First-principles data

When SrSiN2 (space group P21/c, monoclinic) is calculated with PBEsol, at the excited state's structure, the Ce³⁺ 5d-to-CB energy separation ΔE is 1.11 eV.
We ran r²SCAN+U, at the excited state's structure on Sr3Lu(BO3)3 (space group R-3, rhombohedral) (site: Lu2) and found that its Ce³⁺ 5d-to-CB energy separation ΔE is 1.38 eV.
We ran r²SCAN+U, at the excited state's structure on Gd4Si3O12 (space group R3, rhombohedral) (site: Gd4) and found that its Ce³⁺ 5d-to-CB energy separation ΔE is 1.17 eV.
We ran PBEsol, at the excited state's structure on LaGdSiO5 (space group P21/c, monoclinic) and found that its Ce³⁺ 5d-to-CB energy separation ΔE is 0.67 eV.
We ran PBEsol, at the excited state's structure on BaGdO2F (space group Imma, orthorhombic) and found that its Ce³⁺ 5d-to-CB energy separation ΔE is 0.69 eV.
When Ca3Al2Si3O12 (space group Ia-3d) is calculated with r²SCAN+U, at the excited state's structure, the Ce³⁺ 5d-to-CB energy separation ΔE is 1.66 eV.
When tristrontium silicate (space group P4/ncc, tetragonal) is calculated with r²SCAN+U, at the excited state's structure, the Ce³⁺ 5d-to-CB energy separation ΔE is 1.20 eV.
We ran PBEsol, at the excited state's structure on KYSiS4 (space group P21) and found that its Ce³⁺ 5d-to-CB energy separation ΔE is 0.55 eV.